Simulation summary

At the r²SCAN level, monoclinic FeNi<sub>2</sub> (C2/m) (remark: metallic, and in good metals electrons carry most of the heat) shows a bulk over shear modulus of 2.40, a longitudinal sound speed of 5.97 km/s, a transverse sound speed of 3.09 km/s, a mean sound speed of 3.46 km/s, a Debye temperature of 463 K and a minimum lattice thermal conductivity of 1.4 W/(m K).
At the r²SCAN+U level, maxwellite (NaFe(AsO<sub>4</sub>)F) shows a bulk over shear modulus of 1.83, a longitudinal sound speed of 5.99 km/s, a transverse sound speed of 3.37 km/s, a mean sound speed of 3.75 km/s, a Debye temperature of 485 K and a minimum lattice thermal conductivity of 1.3 W/(m K).
According to r²SCAN, orthorhombic TaMnSi<sub>2</sub> (Immm) (remark: metallic, and in good metals electrons carry most of the heat) has a bulk over shear modulus of 1.50, a longitudinal sound speed of 6.37 km/s, a transverse sound speed of 3.78 km/s, a mean sound speed of 4.19 km/s, a Debye temperature of 526 K and a minimum lattice thermal conductivity of 1.4 W/(m K).
At the r²SCAN+rVV10 level, trigonal Pt<sub>3</sub>Bi<sub>4</sub>Te<sub>2</sub> (P31m) (remark: metallic, and in good metals electrons carry most of the heat) shows a bulk over shear modulus of 2.61, a longitudinal sound speed of 2.60 km/s, a transverse sound speed of 1.31 km/s, a mean sound speed of 1.47 km/s, a Debye temperature of 147 K and a minimum lattice thermal conductivity of 0.33 W/(m K).
At the r²SCAN level, ZrCoSi (Pnma) (remark: metallic, and in good metals electrons carry most of the heat) shows a bulk over shear modulus of 1.72, a longitudinal sound speed of 6.63 km/s, a transverse sound speed of 3.79 km/s, a mean sound speed of 4.21 km/s, a Debye temperature of 511 K and a minimum lattice thermal conductivity of 1.3 W/(m K).
At the r²SCAN+rVV10 level, orthorhombic SrCuScTe<sub>2</sub>Se (Cmcm) shows a bulk over shear modulus of 1.65, a longitudinal sound speed of 4.09 km/s, a transverse sound speed of 2.37 km/s, a mean sound speed of 2.63 km/s, a Debye temperature of 266 K and a minimum lattice thermal conductivity of 0.57 W/(m K).
According to r²SCAN, Zn3InGaO6 (R3m) has a bulk over shear modulus of 3.08, a longitudinal sound speed of 6.26 km/s, a transverse sound speed of 2.98 km/s, a mean sound speed of 3.35 km/s, a Debye temperature of 439 K and a minimum lattice thermal conductivity of 1.3 W/(m K).
According to r²SCAN, rhombohedral BiZn<sub>2</sub>SbO<sub>6</sub> (R3) has a bulk over shear modulus of 2.26, a longitudinal sound speed of 5.07 km/s, a transverse sound speed of 2.67 km/s, a mean sound speed of 2.99 km/s, a Debye temperature of 377 K and a minimum lattice thermal conductivity of 1.0 W/(m K).
According to r²SCAN, warwickite MgScO(BO<sub>3</sub>) has a bulk over shear modulus of 2.02, a longitudinal sound speed of 8.50 km/s, a transverse sound speed of 4.64 km/s, a mean sound speed of 5.17 km/s, a Debye temperature of 710 K and a minimum lattice thermal conductivity of 2.1 W/(m K).
At the r²SCAN level, Ba2BiNbO6 (C2/m) shows a bulk over shear modulus of 3.08, a longitudinal sound speed of 5.20 km/s, a transverse sound speed of 2.48 km/s, a mean sound speed of 2.78 km/s, a Debye temperature of 331 K and a minimum lattice thermal conductivity of 0.90 W/(m K).
According to r²SCAN, tetragonal HfTiCu<sub>4</sub>Al<sub>2</sub> (P4/mmm) (remark: metallic, and in good metals electrons carry most of the heat) has a bulk over shear modulus of 2.31, a longitudinal sound speed of 5.43 km/s, a transverse sound speed of 2.85 km/s, a mean sound speed of 3.18 km/s, a Debye temperature of 393 K and a minimum lattice thermal conductivity of 1.1 W/(m K).
At the r²SCAN level, monoclinic AgPS<sub>2</sub> (C2/c) shows a bulk over shear modulus of 2.12, a longitudinal sound speed of 3.15 km/s, a transverse sound speed of 1.70 km/s, a mean sound speed of 1.89 km/s, a Debye temperature of 200 K and a minimum lattice thermal conductivity of 0.46 W/(m K).
According to r²SCAN, K3Ta3Si2O13 (P-62m) has a bulk over shear modulus of 1.43, a longitudinal sound speed of 6.42 km/s, a transverse sound speed of 3.86 km/s, a mean sound speed of 4.27 km/s, a Debye temperature of 537 K and a minimum lattice thermal conductivity of 1.4 W/(m K).
According to r²SCAN+U, FeCr2Ti3(PO4)6 (P1) has a bulk over shear modulus of 2.43, a longitudinal sound speed of 7.65 km/s, a transverse sound speed of 3.94 km/s, a mean sound speed of 4.42 km/s, a Debye temperature of 569 K and a minimum lattice thermal conductivity of 1.6 W/(m K).
According to r²SCAN, tetragonal MgIr<sub>3</sub>Al<sub>2</sub> (P4/mmm) (remark: metallic, and in good metals electrons carry most of the heat) has a bulk over shear modulus of 1.66, a longitudinal sound speed of 5.39 km/s, a transverse sound speed of 3.12 km/s, a mean sound speed of 3.46 km/s, a Debye temperature of 429 K and a minimum lattice thermal conductivity of 1.1 W/(m K).
According to r²SCAN, SrSbAsO6 (P312) has a bulk over shear modulus of 2.01, a longitudinal sound speed of 6.00 km/s, a transverse sound speed of 3.29 km/s, a mean sound speed of 3.66 km/s, a Debye temperature of 458 K and a minimum lattice thermal conductivity of 1.2 W/(m K).
At the r²SCAN level, Nb4ZnB (P4/mcc) (remark: metallic, and in good metals electrons carry most of the heat) shows a bulk over shear modulus of 1.87, a longitudinal sound speed of 6.27 km/s, a transverse sound speed of 3.51 km/s, a mean sound speed of 3.90 km/s, a Debye temperature of 468 K and a minimum lattice thermal conductivity of 1.2 W/(m K).
At the r²SCAN level, HfTi5C6 (C2/m) (remark: metallic, and in good metals electrons carry most of the heat) shows a bulk over shear modulus of 1.36, a longitudinal sound speed of 8.89 km/s, a transverse sound speed of 5.42 km/s, a mean sound speed of 5.98 km/s, a Debye temperature of 812 K and a minimum lattice thermal conductivity of 2.3 W/(m K).
According to r²SCAN+rVV10, La7Br12Cl (R-3) has a bulk over shear modulus of 1.92, a longitudinal sound speed of 3.09 km/s, a transverse sound speed of 1.71 km/s, a mean sound speed of 1.91 km/s, a Debye temperature of 178 K and a minimum lattice thermal conductivity of 0.35 W/(m K).
According to r²SCAN, orthorhombic Mg<sub>2</sub>OS (Pmmn) has a bulk over shear modulus of 1.57, a longitudinal sound speed of 8.00 km/s, a transverse sound speed of 4.70 km/s, a mean sound speed of 5.21 km/s, a Debye temperature of 646 K and a minimum lattice thermal conductivity of 1.7 W/(m K).
At the r²SCAN+rVV10 level, monoclinic PdSeO<sub>3</sub> (C2/m) shows a bulk over shear modulus of 2.01, a longitudinal sound speed of 3.41 km/s, a transverse sound speed of 1.86 km/s, a mean sound speed of 2.08 km/s, a Debye temperature of 254 K and a minimum lattice thermal conductivity of 0.67 W/(m K).
According to r²SCAN, orthorhombic Y<sub>2</sub>Cu<sub>2</sub>Al (Immm) (remark: metallic, and in good metals electrons carry most of the heat) has a bulk over shear modulus of 2.57, a longitudinal sound speed of 4.78 km/s, a transverse sound speed of 2.42 km/s, a mean sound speed of 2.71 km/s, a Debye temperature of 298 K and a minimum lattice thermal conductivity of 0.73 W/(m K).
At the r²SCAN level, tetragonal BaPd<sub>4</sub>Ag<sub>8</sub> (I4/mmm) (remark: metallic, and in good metals electrons carry most of the heat) shows a bulk over shear modulus of 3.22, a longitudinal sound speed of 3.73 km/s, a transverse sound speed of 1.75 km/s, a mean sound speed of 1.97 km/s, a Debye temperature of 221 K and a minimum lattice thermal conductivity of 0.57 W/(m K).
According to r²SCAN, NdNi2Al3 (P6/mmm) (remark: metallic, and in good metals electrons carry most of the heat) has a bulk over shear modulus of 1.62, a longitudinal sound speed of 6.07 km/s, a transverse sound speed of 3.53 km/s, a mean sound speed of 3.92 km/s, a Debye temperature of 460 K and a minimum lattice thermal conductivity of 1.1 W/(m K).